| crystal | space group | system | method | result |
|---|---|---|---|---|
| monoclinic Na3BN2 | P21/c, No. 14 | under biaxial strain of -0.8% in the (100) plane | rev-vdW-DF2 | electron effective mass m* 0.45 mₑ |
| titanium(IV) oxide-II | Pbcn, No. 60 | under biaxial strain of +2% in the (100) plane | LDA | longest O bond length in the first coordination shell 2.065 Å; strain perpendicular to the (100) plane -2.219 % |